{"compound": "Sr2GeAsSb(010) slab", "space_group": "P-1", "system": "14.0 Å slab", "method": "DFT-PBEsol", "surface energy per unit area [J/m^2]": 0.27}
{"compound": "HfZr3CN3(110) slab", "space_group": "P4mm", "system": "6.9 Å slab", "method": "DFT-HSE06", "remark": "doubtful: it includes the strain energy of another functional's geometry", "surface energy per unit area [J/m^2]": 1.55}
{"compound": "Cu2InSn(001) slab", "space_group": "Pmmn", "system": "7.1 Å slab", "method": "DFT-HSE06", "remark": "doubtful: it includes the strain energy of another functional's geometry", "surface energy per unit area [J/m^2]": 0.82}
{"compound": "EuCu2Si2", "space_group": "I4/mmm", "system": "(100) surface, 4.0 Å film", "method": "DFT-PBEsol", "surface energy per unit area [J/m^2]": 1.51}
{"compound": "RbNaSe", "space_group": "P4/nmm", "system": "(100) surface, 12.0 Å film", "method": "DFT-r2SCAN", "surface energy per unit area [J/m^2]": 0.39}
{"compound": "Sr2IrZn(11-20) slab", "space_group": "R3m", "system": "10.8 Å slab", "method": "DFT-HSE06", "remark": "doubtful: it includes the strain energy of another functional's geometry", "surface energy per unit area [J/m^2]": 0.69}
{"compound": "Nb2CrMn", "space_group": "Fm-3m", "system": "(110) surface, 6.5 Å film", "method": "DFT-r2SCAN", "surface energy per unit area [J/m^2]": 2.20}
{"compound": "La3Pd2CuAl3(10-10) slab", "space_group": "P-62m", "system": "18.8 Å slab", "method": "SOGGA", "remark": "doubtful: it includes the strain energy of another functional's geometry", "surface energy per unit area [J/m^2]": 1.31}
{"compound": "Cs3Bi2Cl9(0001) slab", "space_group": "P321", "system": "9.4 Å slab", "method": "DFT-HSE06", "remark": "doubtful: it includes the strain energy of another functional's geometry", "surface energy per unit area [J/m^2]": 0.04}
{"compound": "LiCNS(010) slab", "space_group": "Pnma", "system": "3.6 Å slab", "method": "DFT-r2SCAN", "surface energy per unit area [J/m^2]": 0.10}
{"compound": "Pd7SnP2(110) slab", "space_group": "Fmmm", "system": "7.9 Å slab", "method": "DFT-r2SCAN", "surface energy per unit area [J/m^2]": 1.17}
{"compound": "KAgSe(100) slab", "space_group": "P4/nmm", "system": "8.9 Å slab", "method": "TM", "remark": "doubtful: it includes the strain energy of another functional's geometry", "surface energy per unit area [J/m^2]": 0.45}
{"compound": "Ti5WZn2(100) slab", "space_group": "I4/mmm", "system": "4.5 Å slab", "method": "HISS", "remark": "doubtful: it includes the strain energy of another functional's geometry", "surface energy per unit area [J/m^2]": 2.25}
{"compound": "NiPS(110) slab", "space_group": "P21/c", "system": "7.7 Å slab", "method": "DFT-PBEsol", "surface energy per unit area [J/m^2]": 0.98}
{"compound": "Sc2ZrCoCu2Al3(010) slab", "space_group": "Amm2", "system": "22.6 Å slab", "method": "PET-OMat-S (machine-learned potential)", "surface energy per unit area [J/m^2]": 1.41}
{"compound": "Ti5In2Bi(100) slab", "space_group": "I4/mmm", "system": "4.2 Å slab", "method": "HISS", "remark": "doubtful: it includes the strain energy of another functional's geometry", "surface energy per unit area [J/m^2]": 1.47}
{"compound": "BaLaAgS3(010) slab", "space_group": "P21/m", "system": "6.4 Å slab", "method": "DFT-HSE06", "surface energy per unit area [J/m^2]": 0.75}
{"compound": "VAu8", "space_group": "I4/mmm", "system": "(110) surface, 18.5 Å film", "method": "MACE-MPA-0 (machine-learned potential)", "remark": "not the ground state", "surface energy per unit area [J/m^2]": 0.75}
{"compound": "hcp Ca", "space_group": "P63/mmc", "system": "(0001) surface, 19.2 Å film", "method": "PET-OMAD-S (machine-learned potential)", "surface energy per unit area [J/m^2]": 0.40}
{"compound": "Sc3Zn2Ga(11-20) slab", "space_group": "P-3m1", "system": "9.3 Å slab", "method": "HSE12s", "remark": "doubtful: it includes the strain energy of another functional's geometry", "surface energy per unit area [J/m^2]": 1.43}
{"compound": "LaYZn2In2(11-20) slab", "space_group": "P-3m1", "system": "9.3 Å slab", "method": "AM05", "remark": "doubtful: it includes the strain energy of another functional's geometry", "surface energy per unit area [J/m^2]": 1.28}
{"compound": "WRh3", "space_group": "I4/mmm", "system": "(100) surface, 5.7 Å film", "method": "SOGGA", "remark": "doubtful: it includes the strain energy of another functional's geometry", "surface energy per unit area [J/m^2]": 3.40}
{"compound": "YRuSn2(001) slab", "space_group": "Cmcm", "system": "14.7 Å slab", "method": "DFT-r2SCAN", "surface energy per unit area [J/m^2]": 1.20}
{"compound": "orthorhombic MnNiGe(010) slab", "system": "3.6 Å slab", "method": "N12", "remark": "doubtful: it includes the strain energy of another functional's geometry", "surface energy per unit area [J/m^2]": 2.03}